Computed values

## C2 Eu1 Ir2 (space group No. 70)
PBE+U results
magnetic moment: 1.42 μB/atom

## Nb1 Re1 S2 Se2 (space group No. 156)
LDA results
magnetic moment: 0.02 μB/atom